First-principles data

formula, space group, system, measured, method, remark, result
orthorhombic Ir4Ti3HfY2, C222, +1.6% [100] uniaxial strain, -, PET-OMAD-S (machine-learned potential), without LO-TO splitting, highest zone-center phonon frequency 318 cm⁻¹
triclinic ZrCaSiGeO7, P1, -, -, DFT (r2SCAN), doubtful: the cell and its end members may not have kept one structure, energy of mixing from CaZrSi2O7 and CaZrGe2O7 in the C2 structure 2.070 meV/atom
wurtzite CdO, P63mc, -, CdO (Fm-3m): smallest direct gap = 2.2 eV, HISS+SOC, -, computed smallest direct gap 1.866 eV
cubic aluminum nitride, F-43m, at 8 gigapascals, "AlN (2H, P63mc) at ambient pressure: density = 3.26 g/cm³; AlN (zincblende, F-43m) at ambient pressure: a = 4.38 Å (298 K)", DFT (r2SCAN), -, lattice constant a 4.316 Å; density 3.386 g/cm³; mean distance to the nearest neighbour 1.869 Å; shortest distance from N to its first shell of neighbours 1.869 Å; longest distance from N to its first shell of neighbours 1.869 Å; change in volume -3.459 %
tetragonal AgNa2AsSe4, I-4, in the Na2AgAsS4 lattice, -, DFT (r2SCAN), -, computed band gap 0.7 eV
TiCu3, Pmmn, -0.5% uniaxial strain along [100], -, DFT (r2SCAN), -, computed band gap 0.0 eV
monoclinic AuKRbAs, P21/m, -, -, DD-RSH-CAM, -, computed smallest direct gap 2.046 eV
hexagonal IrCsSe2, P63/mmc, -, -, B3LYP, -, volume 27 Å³ per atom
rhombohedral chromium(III) selenide, R-3c, -, -, DFT (r2SCAN), without LO-TO splitting, highest zone-center phonon frequency 275 cm⁻¹
Mg2In3, R-3m, -, -, hybrid DFT (HSE06), -, lowest optical phonon at the zone centre (negative if imaginary) 28.11 cm⁻¹
tetragonal MgCs2H4, I4/mmm, -, -, r2SCAN-L, -, formation energy -0.3 eV per atom
rhombohedral cadmium metastannate, -, under biaxial strain of -2.4% in the (10-10) plane, "unstrained CdSnO3 (ilmenite, R-3): band gap = 3.07 eV", optB88-vdW, -, computed smallest direct gap 1.361 eV